Formula, Space group, Case, Theory, Electronic density of states near the Fermi level (within about 0.4 eV) [states/eV per atom]
monoclinic GaPtRh6, "C2/m, #12", "neutral point defect v_Ga, 32 atoms/cell", PBEsol, 1.244